Simulation summary

| compound | space group | system | functional | remark | result |
|---|---|---|---|---|---|
| WSi2 | - | step along [001] on the (110) surface, C11b structure, unreconstructed, one layer high | LDA on rescaled PBEsol geometries | the same calculation in r2SCAN+rVV10 missed its lab check | isolated-step energy per unit length (extrapolated from terrace widths of 4.5 to 11.3 Å) 138.1 meV/Å |
| Os2Al3 | I4/mmm | freestanding nanowire (growth direction [100], diameter 1.5 nm), 40-atom Al24Os16 repeat unit, axial transport at 300 K | RPBE on rescaled r²SCAN geometries | not checked against measurements; functionals differ widely on its moments; its moments gain little, and may vanish with more k-points | ballistic conductance 14.6 G₀; conductance per unit cross-section in the ballistic limit 0.629 ×10¹⁵ S/m²; ratio of ballistic conductance per cross-sectional area to that of the bulk 1.17; conductivity normalised by its bulk value at the same constant τ 0.772; ballistic conductance fraction max(G↑, G↓)/(G↑ + G↓) 50 % |